DFT results

Formula, Case, Theory, Remark, Result
gas-phase reaction ReO3(OMe) → ReO3 + OMe, -, a collision-limit estimate on PBE0-D3(BJ), not checked against measurements, upper limit of log10 k∞ (k∞ in s⁻¹) at 200 °C -24.2; upper limit of log10 k∞ (k∞ in s⁻¹) at 300 °C -16.7; upper limit of log10 k∞ (k∞ in s⁻¹) at 400 °C -11.4
the gas-phase reaction ZnCl(NEt2) → ZnCl + NEt2, -, a collision-limit estimate on ωB97M-V//PBE0-D3(BJ), "not checked against measurements; unsure, as CCSD(T) disagrees", upper limit of log10 k∞ (k∞ in s⁻¹) at 200 °C -13.0; upper limit of log10 k∞ (k∞ in s⁻¹) at 300 °C -7.5; upper limit of log10 k∞ (k∞ in s⁻¹) at 400 °C -3.6
gas-phase reaction GeH3(NEt2) → GeH3 + NEt2, -, a collision-limit estimate on ωB97M-V//PBE0-D3(BJ), not checked against measurements, upper limit of log10 k∞ (k∞ in s⁻¹) at 200 °C -12.8; upper limit of log10 k∞ (k∞ in s⁻¹) at 300 °C -7.3; upper limit of log10 k∞ (k∞ in s⁻¹) at 400 °C -3.5
gas-phase reaction [Ta(NH2)5]2 → 2 Ta(NH2)5, -, a collision-limit estimate on ωB97M-V//PBE0-D3(BJ), not checked against measurements, upper limit of log10 k∞ (k∞ in s⁻¹) at 200 °C 6.2; upper limit of log10 k∞ (k∞ in s⁻¹) at 300 °C 8.8; upper limit of log10 k∞ (k∞ in s⁻¹) at 400 °C 10.6
gas-phase reaction Co(nacnac)3 → Co(nacnac)2 + nacnac, "nacnac: N,N'-dimethyl-2,4-pentanediiminato", a collision-limit estimate on PBE0-D3(BJ), not checked against measurements; the functionals disagree widely; at the collision or kT/h limit, upper limit of log10 k∞ (k∞ in s⁻¹) at 200 °C 13.0; upper limit of log10 k∞ (k∞ in s⁻¹) at 300 °C 13.1; upper limit of log10 k∞ (k∞ in s⁻¹) at 400 °C 13.1
gas-phase reaction Ru(dmp)3 → Ru(dmp)2 + dmp, dmp: 3-dimethylaminopropyl, a collision-limit estimate on ωB97M(2)//PBE0-D3(BJ), not checked against measurements, upper limit of log10 k∞ (k∞ in s⁻¹) at 200 °C -0.1; upper limit of log10 k∞ (k∞ in s⁻¹) at 300 °C 3.6; upper limit of log10 k∞ (k∞ in s⁻¹) at 400 °C 6.2
gas-phase reaction Mn(iPr-amd)2 → Mn(iPr-amd) + iPr-amd, "iPr-amd: N,N'-diisopropylacetamidinato", a collision-limit estimate on ωB97M(2)//PBE0-D3(BJ), not checked against measurements, upper limit of log10 k∞ (k∞ in s⁻¹) at 200 °C -23.1; upper limit of log10 k∞ (k∞ in s⁻¹) at 300 °C -15.4; upper limit of log10 k∞ (k∞ in s⁻¹) at 400 °C -10.0
gas-phase reaction HfCp2I2 → HfCp2I + I, -, a collision-limit estimate on r²SCAN-D4//PBE0-D3(BJ), not checked against measurements, upper limit of log10 k∞ (k∞ in s⁻¹) at 200 °C -15.4; upper limit of log10 k∞ (k∞ in s⁻¹) at 300 °C -9.8; upper limit of log10 k∞ (k∞ in s⁻¹) at 400 °C -5.8
the gas-phase reaction IrCp(CO)2 → Ir(CO)2 + Cp, -, a collision-limit estimate on CCSD(T)//PBE0-D3(BJ), not checked against measurements; spin-orbit coupling is treated only roughly, upper limit of log10 k∞ (k∞ in s⁻¹) at 200 °C -24.8; upper limit of log10 k∞ (k∞ in s⁻¹) at 300 °C -17.1; upper limit of log10 k∞ (k∞ in s⁻¹) at 400 °C -11.8
gas-phase reaction Ge(NMe2)3(OiPr) → Ge(NMe2)3 + OiPr, -, a collision-limit estimate on r²SCAN-D4//PBE0-D3(BJ), not checked against measurements, upper limit of log10 k∞ (k∞ in s⁻¹) at 200 °C -17.6; upper limit of log10 k∞ (k∞ in s⁻¹) at 300 °C -11.0; upper limit of log10 k∞ (k∞ in s⁻¹) at 400 °C -6.3
the gas-phase reaction Si(NMe2)3(Me-amd) → Si(NMe2)2(Me-amd) + NMe2, "Me-amd: N,N'-dimethylacetamidinato", a collision-limit estimate on r²SCAN-D4//PBE0-D3(BJ), not checked against measurements, upper limit of log10 k∞ (k∞ in s⁻¹) at 200 °C -15.3; upper limit of log10 k∞ (k∞ in s⁻¹) at 300 °C -9.1; upper limit of log10 k∞ (k∞ in s⁻¹) at 400 °C -4.7
the gas-phase reaction W(CO)5(PEt3) → W(CO)5 + PEt3, -, a collision-limit estimate on ωB97M-V//PBE0-D3(BJ), not checked against measurements, upper limit of log10 k∞ (k∞ in s⁻¹) at 200 °C -5.7; upper limit of log10 k∞ (k∞ in s⁻¹) at 300 °C -1.2; upper limit of log10 k∞ (k∞ in s⁻¹) at 400 °C 1.9
the gas-phase reaction BCl2(StBu) → BCl2 + StBu, -, a collision-limit estimate on PBE0-D3(BJ), not checked against measurements, upper limit of log10 k∞ (k∞ in s⁻¹) at 200 °C -26.8; upper limit of log10 k∞ (k∞ in s⁻¹) at 300 °C -18.7; upper limit of log10 k∞ (k∞ in s⁻¹) at 400 °C -13.0
gas-phase reaction GaEt3(NCMe) → GaEt3 + MeCN, NCMe: acetonitrile, a collision-limit estimate on CCSD(T)//PBE0-D3(BJ), not checked against measurements, upper limit of log10 k∞ (k∞ in s⁻¹) at 200 °C 11.9; upper limit of log10 k∞ (k∞ in s⁻¹) at 300 °C 12.8
gas-phase reaction Te(OSiMe3)2 → Te(OSiMe3) + OSiMe3, -, a collision-limit estimate on ωB97M(2)//PBE0-D3(BJ), not checked against measurements, upper limit of log10 k∞ (k∞ in s⁻¹) at 200 °C -13.2; upper limit of log10 k∞ (k∞ in s⁻¹) at 300 °C -7.3; upper limit of log10 k∞ (k∞ in s⁻¹) at 400 °C -3.2
gas-phase reaction AlMeCl2(NHMe2) → AlMeCl2 + HNMe2, -, a collision-limit estimate on r²SCAN-D4//PBE0-D3(BJ), not checked against measurements, upper limit of log10 k∞ (k∞ in s⁻¹) at 200 °C 1.6; upper limit of log10 k∞ (k∞ in s⁻¹) at 300 °C 4.5; upper limit of log10 k∞ (k∞ in s⁻¹) at 400 °C 6.6
the gas-phase reaction ZnClI → ZnCl + I, -, a collision-limit estimate on ωB97M-V//PBE0-D3(BJ), not checked against measurements, upper limit of log10 k∞ (k∞ in s⁻¹) at 200 °C -17.3; upper limit of log10 k∞ (k∞ in s⁻¹) at 300 °C -11.4; upper limit of log10 k∞ (k∞ in s⁻¹) at 400 °C -7.3
gas-phase reaction IrCp(CO)(CNMe) → IrCp(CO) + CNMe, CNMe: methyl isocyanide, a collision-limit estimate on r²SCAN-D4//PBE0-D3(BJ), not checked against measurements; a ground state's spin is unsure, upper limit of log10 k∞ (k∞ in s⁻¹) at 200 °C -14.2; upper limit of log10 k∞ (k∞ in s⁻¹) at 300 °C -8.4; upper limit of log10 k∞ (k∞ in s⁻¹) at 400 °C -4.4
gas-phase reaction Sb(NMe2) → Sb + NMe2, -, a collision-limit estimate on ωB97M-V//PBE0-D3(BJ), not checked against measurements; a ground state's spin is unsure, upper limit of log10 k∞ (k∞ in s⁻¹) at 200 °C -4.3; upper limit of log10 k∞ (k∞ in s⁻¹) at 300 °C -0.8; upper limit of log10 k∞ (k∞ in s⁻¹) at 400 °C 1.6
gas-phase reaction AsMe2(NMe2) → AsMe2 + NMe2, -, a collision-limit estimate on CCSD(T)//PBE0-D3(BJ), not checked against measurements, upper limit of log10 k∞ (k∞ in s⁻¹) at 200 °C -7.3; upper limit of log10 k∞ (k∞ in s⁻¹) at 300 °C -2.7; upper limit of log10 k∞ (k∞ in s⁻¹) at 400 °C 0.5
gas-phase reaction Mg(NHtBu)2 → Mg(NHtBu) + NHtBu, -, a collision-limit estimate on ωB97M-V//PBE0-D3(BJ), not checked against measurements, upper limit of log10 k∞ (k∞ in s⁻¹) at 200 °C -17.1; upper limit of log10 k∞ (k∞ in s⁻¹) at 300 °C -10.7; upper limit of log10 k∞ (k∞ in s⁻¹) at 400 °C -6.1
gas-phase reaction HfCl3(NEtMe) → HfCl2(NEtMe) + Cl, -, a collision-limit estimate on ωB97M-V//PBE0-D3(BJ), not checked against measurements, upper limit of log10 k∞ (k∞ in s⁻¹) at 200 °C -40.1; upper limit of log10 k∞ (k∞ in s⁻¹) at 300 °C -30.1; upper limit of log10 k∞ (k∞ in s⁻¹) at 400 °C -23.2
the gas-phase reaction [GaMe2(vinyl)]2 → 2 GaMe2(vinyl), -, a collision-limit estimate on r²SCAN-D4//PBE0-D3(BJ), not checked against measurements, upper limit of log10 k∞ (k∞ in s⁻¹) at 200 °C 11.8
gas-phase reaction YHCl2 → YCl2 + H, -, a collision-limit estimate on ωB97M(2)//PBE0-D3(BJ), not checked against measurements, upper limit of log10 k∞ (k∞ in s⁻¹) at 200 °C -15.8; upper limit of log10 k∞ (k∞ in s⁻¹) at 300 °C -10.2; upper limit of log10 k∞ (k∞ in s⁻¹) at 400 °C -6.3